1. MnAc2O4 (space group I4/mmm, #139): SevenNet-0 (machine-learned potential) lowest optical phonon frequency at Γ (imaginary shown as negative) -60.31 cm^-1
2. Ru2CoAl4 (space group P4/mmm, #123): GGA-PBEsol lowest optical phonon frequency at Γ (imaginary shown as negative) 101.0 cm^-1
3. VMoP2 (space group P63/mmc): GGA-PBEsol lowest optical phonon frequency at Γ (imaginary shown as negative) 136.9 cm^-1
4. C6H6INO (space group P21, #4): r²SCAN+D3(BJ) lowest optical phonon frequency at Γ (imaginary shown as negative) 27.23 cm^-1, average ε_∞ 3.085, directionally averaged long-wavelength refractive index 1.756
5. Bi2O2ClBr, 2D form, biaxial strain ε_∥ = +1%: r²SCAN lowest optical phonon frequency at Γ (imaginary shown as negative) 48.59 cm^-1
6. Fe2PtCo2NiGa2 (space group P-4m2, #115): GGA-PBEsol lowest optical phonon frequency at Γ (imaginary shown as negative) 106.7 cm^-1
7. C4H6N2Te2Ge (space group Pmmn, #59): rVV10 lowest optical phonon frequency at Γ (imaginary shown as negative) 17.21 cm^-1
8. TiMoCo6 (space group P-6m2): MACE-MPA-0 (machine-learned potential) lowest optical phonon frequency at Γ (imaginary shown as negative) 116.8 cm^-1
9. strontium nickelate (space group P63mc, #186): GGA-PBEsol lowest optical phonon frequency at Γ (imaginary shown as negative) 83.65 cm^-1, average ε_∞ 6.677, directionally averaged long-wavelength refractive index 2.584
10. Hf3TaTi4 (space group P4/mmm, #123): MACE-MPA-0 (machine-learned potential) lowest optical phonon frequency at Γ (imaginary shown as negative) 50.71 cm^-1
11. NbZn2Sn (space group P4/mmm, #123): PET-MAD-S 1.6 (machine-learned potential) lowest optical phonon frequency at Γ (imaginary shown as negative) 115.4 cm^-1
12. c-hafnium dioxide: GGA-PBEsol lowest optical phonon frequency at Γ (imaginary shown as negative) 236.3 cm^-1
13. Al7P5Sb2 (space group R3m, #160): SevenNet-0 (machine-learned potential) lowest optical phonon frequency at Γ (imaginary shown as negative) 33.21 cm^-1
14. K2BrI (space group P4/mmm): vdW-DF3-opt2 lowest optical phonon frequency at Γ (imaginary shown as negative) 33.00 cm^-1
15. FeCu2Ga3 (space group P4/mmm, #123): HSE lowest optical phonon frequency at Γ (imaginary shown as negative) 83.18 cm^-1
16. Mn2Ge (space group P-62m): MACE-MPA-0 (machine-learned potential) (remark: doubtful: it relaxed to a cell whose proportions differ from the given one's by over 8%) lowest optical phonon frequency at Γ (imaginary shown as negative) 105.3 cm^-1
17. MgHg7S5Se3 (space group P3m1): SevenNet-0 (machine-learned potential) lowest optical phonon frequency at Γ (imaginary shown as negative) 12.63 cm^-1
18. YTaPb (space group P4/nmm): GGA-PBEsol lowest optical phonon frequency at Γ (imaginary shown as negative) 60.79 cm^-1
19. Mg5CdS2Se4 (space group P1, #1): PET-MAD-S 1.6 (machine-learned potential) lowest optical phonon frequency at Γ (imaginary shown as negative) 54.33 cm^-1
20. CoAgCu2Al6 (space group P3m1, #156): GGA-PBEsol lowest optical phonon frequency at Γ (imaginary shown as negative) 82.29 cm^-1
21. Cr2Ru5Rh5 (space group P4mm, #99), P4mm ordering, 62% unlike pairs: SevenNet-0 (machine-learned potential) lowest optical phonon frequency at Γ (imaginary shown as negative) -136.8 cm^-1
22. TiCuFeAl (space group F-43m, #216): HSE lowest optical phonon frequency at Γ (imaginary shown as negative) 187.5 cm^-1
23. ScAgSe2 (space group P-421m): SevenNet-0 (machine-learned potential) lowest optical phonon frequency at Γ (imaginary shown as negative) 33.13 cm^-1
24. CdHg2S2Se (space group R3m): GGA-PBEsol lowest optical phonon frequency at Γ (imaginary shown as negative) 23.35 cm^-1